DFT results

Crystal  System  Method  Remark  Highest harmonic wavenumber of the defect with the host atoms frozen [cm-1]  Average net Bader charge on that O [e]
H2O/2OH defect from one additional water molecule in reduced-density a-InGaZnO₄ (4.75 g/cm³)  charge 0, as two hydroxyls, with O bonded to Ga at 1.89 Å, Ga at 2.19 Å, and O bonded to Zn at 1.88 Å, In at 2.20 Å  r2SCAN  a learned potential made the glass  3830  -1.25